Calculated properties

At the HSEsol level, CePtIn3 (I4mm) shows a net magnetic moment of 0.2 μB/atom.
At the optB86b-vdW level, Ba2SrRuO6 (I4/m) (remark: not the ground state) shows a net magnetic moment of 0.2 μB/atom.
At the v2-sregTM level, Gd2MnFe2 (Immm) (remark: doubtful: the cells may be in different spin or electronic states, so their differences needn't come from the stated change) shows a net magnetic moment of 2.2 μB/atom.
According to DFT (r2SCAN), RuCo2Ni2 (R-3m) (+0.8% biaxial strain in the (0001) plane) has a net magnetic moment of 1.0 μB/atom.
According to HSEsol, YbNi4Zn (F-43m) (remark: doubtful) has a net magnetic moment of 0.2 μB/atom.
According to DFT-PBEsol, Ru7Al2 (P-3m1) (on the lattice of Fe7Al2) has a net magnetic moment of 0.1 μB/atom.
At the rVV10 level, iron tetrafluoride (Cmmm) (-0.75% uniaxial strain along [100]) (remark: not the ground state) shows a net magnetic moment of 0.0 μB/atom.
At the DFT-PBEsol level, BaMn2As2O (P4/mmm) shows a net magnetic moment of 0.0 μB/atom.
According to DFT (r2SCAN), iron telluride (P63/mmc) has a net magnetic moment of 1.4 μB/atom.
At the TASK level, Gd3RbTl2S6 (C2/m) shows a net magnetic moment of 1.8 μB/atom.
According to DFT (r2SCAN), BaMnSO (P21/m) (+2% biaxial strain in the (010) plane) has a net magnetic moment of 0.0 μB/atom.
At the DFT-PBEsol level, Sc3FeO (Pm-3m) (-1.5% biaxial strain in the (111) plane, other dimensions held) shows a net magnetic moment of 0.2 μB/atom.
At the DFT-PBEsol level, anti-ThCr2Si2-type Er2BiO2 shows a net magnetic moment of 1.1 μB/atom.
According to hybrid DFT (HSE06), CoPdAgIn (Pmmm) (+4.5% shear strain between [001] and [010]) has a net magnetic moment of 0.5 μB/atom.
At the DFT (LDA) level, ZrIrPtNi (Pmmm) shows a net magnetic moment of 0.0 μB/atom.
According to hybrid DFT (HSE06), RbOsF6 (R-3) has a net magnetic moment of 0.4 μB/atom.